Simulation summary

When Ac2MgRuO6 [Fm-3m] is calculated with DFT-HSE06, the calculated band-gap energy is 1.65 eV. We ran DFT-HSE06 on K4ScPu3Te8 [R-3m] and found that its calculated band-gap energy is 1.74 eV. When C34H30N4O2 [P-1] is calculated with r2SCAN+rVV10, the calculated band-gap energy is 3.61 eV. We ran DFT-HSE06 on C10H24Ga2I6P2 [P-1] and found that its calculated band-gap energy is 4.27 eV. We ran r2SCAN+rVV10 on Y8PtSb3Te4 [R-3m] and found that its calculated band-gap energy is 0.00 eV. When InTaS2 [P-6m2] is calculated with DFT-HSE06, the calculated band-gap energy is 0.00 eV. When ScAg2Au [I-4m2] is calculated with DFT-r2SCAN, the calculated band-gap energy is 0.00 eV. When Zn2Se3O8 [C2/c] is calculated with DFT-HSE06, the calculated band-gap energy is 5.32 eV.